## rhombohedral V2RhC (vanadium rhodium carbide) [R-3m, rhombohedral]
DFT-PBEsol results
density of states N(E) averaged over approximately E_F ± 0.2 eV: 0.775 states/eV per atom
average Fermi velocity: 3.406 10⁵ m/s
shear modulus (VRH average): 121.8 GPa
VRH Young's modulus: 316.4 GPa
C11: 473.4 GPa
C12: 149.7 GPa

## monoclinic LaLu5Bi2O6 (lanthanum lutetium bismuth oxide) [Cm, monoclinic]
DFT-HSE06 results
computed energy band gap: 0.43 eV

## orthorhombic CdCaSrAsSb [Cmc21, orthorhombic]
DFT-PBEsol results
mean atomic volume: 28.4 Å³ per atom

## tetragonal BeMgSi2As4 [I-4, tetragonal]
PET-MAD-S 1.6 (machine-learned potential) results
C44: 54.63 GPa
ν (Hill average): 0.248
polycrystalline longitudinal elastic wave velocity v_l: 5.661 km/s
shear sound speed (polycrystalline): 3.279 km/s
θ_D from the mean sound velocity: 391.5 K